Simulation summary

With r2SCAN+rVV10, we obtain for the band of the N-H stretch of weakly hydrogen-bonded NH bonded to Hf and Si (one mode per cell) at the reacting site after the step N-Hf(NH2)(NEtMe)2* + NH3 → N-Hf(NH2)2(NEtMe)* + HNEtMe (earlier: Hf(NEtMe)4 binds at N-H and loses NEtMe as HNEtMe, then NH3 replaces the grafted group's NEtMe with NH2, releasing HNEtMe) on β-Si3N4(0001) with 6.0 NH2/nm² and 6.0 NH/nm² (cell area 1.5 nm²) (remark: not checked against measurements; the product may have lower forms) an IR intensity per cell with the field normal to the surface of 2.2 km/mol.
Calculations on the band of the O-H stretch of OH bonded to Hf (one mode per cell) at the reacting site after the step Hf-O-H* + TiCl4 → Hf-O-TiCl3* + HCl (earlier: HfCl4 binds at O-H and loses Cl as HCl, then H2O replaces the grafted group's Cl with OH, releasing HCl (three times)) on α-cristobalite SiO2(101) with 4.9 single silanols per nm² (1.6 nm² cell) with DFT-PBEsol (remark: not checked against measurements; the product may have lower forms; rough, from few k-points) yield a total in-plane IR intensity per cell (both components added) of 170 km/mol.
With r2SCAN+rVV10, we obtain for the band of the antisymmetric C-H stretch of CH3 bonded to Ru (2 modes per cell) at the reacting site after the step Pt(MeCp)Me3 → Pt(MeCp)Me2* + Me* on Ru(0001), with a quarter layer of O in hcp hollows (2×2) (cell area 1.0 nm²) (remark: not checked against measurements; the product may have lower forms) an IR intensity per cell with the field normal to the surface of 0.9 km/mol.
With DFT-PBEsol, we obtain for the band of the bend of OH bonded to two Hf and Mo (the higher in wavenumber of 2 such; one mode per cell) at the reacting site after the step N-H* + MoO2Cl2 → N-MoO2Cl* + HCl on aminated monoclinic-phase HfO2(001) surface with 3.8 nm⁻² bridging NH2 plus 3.8 nm⁻² bridging OH (cell area 1.1 nm²) (remark: not checked against measurements; the product may have lower forms) an IR intensity per cell with the field normal to the surface of 0.0 km/mol.
Calculations on the band of the rock of SH2 bonded to Zn (mixed with the wag of SH2 bonded to Zn; the higher in wavenumber of 2 such; one mode per cell) at the reacting site after the step S-H* + HfCl4 → S-HfCl3* + HCl on zincblende ZnS(110) surface with one H2S adsorbed per surface Zn atom and 1/3 of the molecules dissociated to SH + H (cell area 1.2 nm²) with rev-vdW-DF2 (remark: not checked against measurements; the product may have lower forms) yield an IR intensity per cell with the field normal to the surface of 0.1 km/mol.
With DFT-PBEsol, we obtain for the band of the symmetric Si-Cl stretch of Cl bonded to Si (mixed with the Si-Si stretch of Si bonded to three Cl and Si; the highest in wavenumber of 3 such; one mode per cell) at the reacting site before the step O-H* + O-Si(SiCl3)Cl2* → (O)2Si(SiCl3)Cl* + HCl (earlier: Si2Cl6 binds at O-H and loses Cl as HCl; SiCl3 = trichlorosilyl) on amorphous InGaZnO4 with a surface OH density of 6.9 nm⁻² (cell area 1.2 nm²) (remark: not checked against measurements; one small patch, and a learned potential made the glass; rough, from few k-points) a total in-plane IR intensity per cell (both components added) of 66 km/mol.
Calculations on the band of the wag of BH2 bonded to Ge and Si (mixed with the bend of SiH bonded to B and two Si; one mode per cell) at the reacting site after the step BH3(g) → BH2* + H* (at the two atoms of one dimer (bare Si and bare Ge)) on otherwise H-passivated Si(001)-(2×1) surface (cell area 2.4 nm²) with DFT-PBEsol (remark: not checked against measurements; other bonds also changed, which the equation doesn't show; the product may have lower forms) yield an IR intensity per cell with the field normal to the surface of 3.4 km/mol.